Ce6Pt11In14 (C2/m) was studied in r2SCAN, where its nearest neighbours (Pt–In) equals 2.72 Å, its nearest neighbours (Ce–Pt) equals 2.78 Å and its nearest neighbours (Pt–Pt) equals 2.80 Å.

Within r2SCAN+rVV10, KTlZrTe<sub>3</sub> (No. 11) is found to have a nearest neighbours (Zr–Te) of 2.79 Å, a nearest neighbours (Tl–Te) of 3.26 Å and a nearest neighbours (K–Te) of 3.48 Å.

YScSe2 (R3m) was studied in r2SCAN, where its nearest neighbours (Sc–Se) equals 2.72 Å and its nearest neighbours (Y–Se) equals 2.80 Å.

Within r2SCAN, ThCr2Si2-type NdCo₂P₂ is found to have a nearest neighbours (Co–P) of 2.23 Å and a nearest neighbours (Nd–P) of 3.07 Å.